{"formula": "gaseous LaH(OiPr)2⁺", "case": "doublet, rearranged, cation of: hydridodiisopropoxolanthanum", "xc": "ωB97X-D3(BJ)", "shortest La–H interatomic distance [angstrom]": 3.145, "shortest La–O interatomic distance [angstrom]": 2.077}